Simulation summary

[HSE06-D3(BJ)//r2SCAN+rVV10] otherwise clean Si(001)-2×1, strained by −1.5% in its plane, reaction SiH2* → SiH* + H* (decomposition of an adsorbed fragment; the group's H moves to a surface Si atom that is two bonds from its site) bridging the two atoms of one dimer (Si and Si), 2.29 nm² cell (remark: r2SCAN+rVV10 missed its lab check on barriers; the path was followed in a higher electronic state): forward reaction barrier, E_a,fwd = 1.19 eV, energy barrier of the reverse step = 1.03 eV
[optB88-vdW//r2SCAN+rVV10] amorphous SiO₂ surface with an OH density of 4.1 nm⁻², reaction O-H* + HfCp(OMe)3 → O-Hf(OMe)3* + CpH (HfCp(OMe)3 = (cyclopentadienyl)trimethoxohafnium), supercell area of 1.45 nm² (remark: r2SCAN+rVV10 missed its lab check on barriers; one patch of a glass that a learned potential made; the adsorbed and transition states count from slightly different forms of the surface; the reference surface relaxed to a lower form; the slab has a lower form): energy barrier with respect to the adsorbed state = 1.23 eV